{"compound": "perovskite SrTiO3 with 4 La for Sr and 4 Al for Ti in 8 formula units", "system": "one quasi-random cell, stress-free, space group Cc", "method": "r2SCAN+rVV10", "remark": "not checked against measurements", "computed band gap [eV]": 2.73}
{"compound": "polar o-Hf₀.₅Zr₀.₅O₂ with 12.5% of the cations replaced by Ga and 3.12% of the O sites left vacant as compensation", "system": "(111) film, ε_xx = ε_yy = +2%, single SQS cell (Hf₁₄Zr₁₄Ga₄O₆₂)", "method": "HSE06 on r2SCAN+rVV10 geometries", "remark": "not checked against measurements; the polar phase is strongly distorted", "computed band gap (counting any defect levels) [eV]": 5.24}
{"compound": "wurtzite GaN co-doped with Mg (16.7% of cation sites) and Si (16.7% of cation sites)", "system": "(0001) film, ε_xx = ε_yy = -2%, single SQS cell (Ga₃₂Mg₈Si₈N₄₈)", "method": "HSE06 on r2SCAN+rVV10 geometries", "remark": "this method missed its lab check", "computed band gap (counting any defect levels) [eV]": 3.10}
{"compound": "Gd-doped tetragonal (P42/nmc) ZrO₂ with Gd on 6.25% of cation sites and compensating vacancies on 1.56% of O sites", "system": "lattice-matched to the polar phase's (111) plane under +3% biaxial strain, own minimum-energy orientation, cation disorder from a single Zr₃₀Gd₂O₆₃ SQS", "method": "r²SCAN", "remark": "not checked against measurements; the tetragonal cell is distorted, and is tetragonal only on average; 4f levels left out", "computed band gap (counting any defect levels) [eV]": 4.43}
{"compound": "(111)-stacked superlattice of perovskite-structured SrTiO₃ and SrZrO₃", "system": "(m, n) = (1, 1) cation layers, stress σ = 0, space group P21/c", "method": "r2SCAN+rVV10", "remark": "not checked against measurements", "computed band gap [eV]": 3.16}
{"compound": "α-In₂Se₃-type Ga₂S₃ monolayer", "system": "biaxial strain ε = -2%, relaxation started from a polar configuration, tetrahedrally coordinated metal below and octahedrally coordinated metal above", "method": "HSE06 on r2SCAN+rVV10 geometries", "remark": "not checked against measurements", "computed band gap [eV]": 2.66}
{"compound": "cerium-doped Hf₀.₅Zr₀.₅O₂ in the polar Pca2_1 phase, Ce on 6.25% of cation sites", "system": "(001) film with ε_xx = ε_yy = -1% in the film plane, one Hf₁₅Zr₁₅Ce₂O₆₄ SQS supercell, homogeneous reversal via space group Pbcm, O atoms traversing the cation planes", "method": "HSE06 on r2SCAN+rVV10 geometries", "computed band gap (at the transition state) [eV]": 3.96}
{"compound": "germanium-doped ZrO₂ in the polar Pca2_1 phase, Ge on 6.25% of cation sites", "system": "(001) film, ε_xx = ε_yy = -2%, single SQS cell (Zr₃₀Ge₂O₆₄)", "method": "r2SCAN+rVV10", "remark": "not checked against measurements", "computed band gap (counting any defect levels) [eV]": 4.23}